Calculated properties

Q: What does DFT (PBEsol) give for Ba4SrCdO6 (Pmmm, No. 47)?
A: The mean distance from Ba to its 6 nearest neighbours is 2.699 Å.

Task: estimate the DFT (PBE) result for the (11-20) surface plane of iron palladium (FePd) (R-3m, No. 166) (6.7 Å film).
Answer: density of states within about 0.2 eV of the Fermi level 0.903 states/eV per atom, spin polarisation near the Fermi level -62.68 % and largest spin moment on one atom 3.140 μB

Q: What does PBE+D3(BJ) give for SnSi2CGe2 (Cm, No. 8) (remark: doubtful: it includes the strain energy of another functional's geometry)?
A: The energy of formation is 0.28 eV/atom.

Task: estimate the PW91 result for v_C^× (next to 4 Si) in HfSi4C5 (I-4, No. 82) (40-atom cell, from the pure elements) (remark: doubtful: it includes the strain energy of another functional's geometry).
Answer: defect formation energy 3.69 eV

Task: estimate the DFT (PBEsol) result for Mg2ZnO3 (Immm, No. 71) (remark: doubtful: it includes the strain energy of another functional's geometry).
Answer: energy of formation -2.35 eV/atom

Task: estimate the PBE+D3(BJ) result for the (100) surface plane of CaZn2Ge2 (P4/nmm, No. 129) (8.5 Å film).
Answer: density of states within about 0.2 eV of the Fermi level 0.304 states/eV per atom

Q: What does DFT (PBE) give for L11 PtCu (R-3m, No. 166)?
A: The density of states within about 0.4 eV of the Fermi level is 0.529 states/eV per atom.

Task: estimate the PBE+D3(BJ) result for v_Ga^× (next to 1 In and 3 S) in In2Ga2SSe3 (R3m, No. 160) (32-atom cell) (remark: doubtful).
Answer: net spin moment of the cell 0.309 μB and largest spin moment on one atom 0.030 μB

Task: estimate the DFT (PBE) result for a sheet of SnGeC2 (remark: doubtful: the cell and its end members may not have kept one structure).
Answer: energy of mixing from GeC and SnC as such sheets 51.68 meV/atom

Q: What does DFT (PBE) give for Ga10PN5As4 (Pm, No. 6)?
A: The density of states within about 0.4 eV of the Fermi level is 0.098 states/eV per atom and the energy of mixing from Ga5P3As2 and Ga5N3As2 in the R3m structure is 41.90 meV/atom.

Q: What does r2SCAN meta-GGA give for LaNiSi (I41md)?
A: The density of states within about 0.2 eV of the Fermi level is 0.742 states/eV per atom.

Q: What does vdW-DF-C09 give for the (11-20) surface plane of FeNi (P-6m2, No. 187) (6.3 Å film)?
A: The net moment is 1.76 μB/atom.

Q: What does PET-MAD-S 1.6 (machine-learned potential) give for Hf substituting for In in In3GaN4 (P-43m) (1 in 12)?
A: The substitution energy is -3.80 eV.

Task: estimate the PET-OMat-S (machine-learned potential) result for NbMoN2 (P-6m2).
Answer: elastic constant C44 174.7 GPa

Task: estimate the DFT (PBEsol) result for the (010) surface of In2GaSb2As (Imm2) (13.3 Å film).
Answer: mean distance to the nearest neighbour 2.620 Å, distance between the film's outermost nuclei 11.44 Å and shortest distance between two atoms 2.562 Å

Task: estimate the r2SCAN meta-GGA result for HfZrN (Cmmm, No. 65).
Answer: lattice constant a 7.527 Å, lattice constant b 7.666 Å, lattice constant c 3.276 Å, density 9.970 g/cm³, mean distance to the nearest neighbour 2.243 Å and shortest distance between two atoms 2.228 Å

Q: What does HSE06 hybrid DFT give for S_W^× in a sheet of tungsten(IV) sulfide (WS2) (36-atom cell)?
A: The electron affinity is 4.70 eV.

Q: What does HSE06@PBE give for a freestanding sheet of ordered GaSe0.5S0.5 (P3m1, No. 156) (3 layers)?
A: The calculated smallest direct gap is 2.321 eV.

Q: What does SevenNet-0 (machine-learned potential) give for the (11-20) surface of wurtzite InN (P63mc) (7.1 Å film)?
A: The surface energy is 1.17 J/m2.

Q: What does DFT (PBE) give for the (0001) surface plane of η-TiNi3 (P63/mmc, No. 194) (14.6 Å film)?
A: The calculated band gap is 0.00 eV.

Q: What does DFT (PBE) give for the (100) surface plane of ordered Hf0.5Zr0.5O2 (Pmmn, No. 59) (3.5 Å film)?
A: The ionization energy is 6.12 eV.

Task: estimate the CHGNet 0.3.0 (machine-learned potential) result for CoNiF4 (Cmmm, No. 65).
Answer: shear modulus (Hill average) 22.37 GPa, Young's modulus (Hill average) 60.52 GPa, Poisson's ratio (Hill average) 0.353, longitudinal speed of sound in a polycrystal 4.662 km/s, transverse speed of sound in a polycrystal 2.224 km/s and elastic Debye temperature 326.7 K

Q: What does PET-OMat-S (machine-learned potential) give for Cu_Cd in MgCdZnO3 (P21/m, No. 11) (1 in 4)?
A: The substitution energy is 1.26 eV.

Q: What does vdW-DF give for W_Zr in HfZrCN (P3m1, No. 156) (11.1% W)?
A: The density of states within about 0.4 eV of the Fermi level is 0.306 states/eV per atom.